With GFN1-xTB (tight binding), we obtain for GeSi2N4 in Cc, No. 9 ((001)-plane biaxial strain: -1%) an E_strained − E_unstrained of 2.396 meV atom⁻¹ and a direction-averaged in-plane stress σ_ip (positive for tension) of -3.576 GPa.
With DFT-HSE06, we obtain for Al2AsP in P-4m2 (-1.5% uniaxial strain along [110]) (remark: doubtful: it includes the strain energy of another functional's geometry) an E_strained − E_unstrained of 1.413 meV atom⁻¹.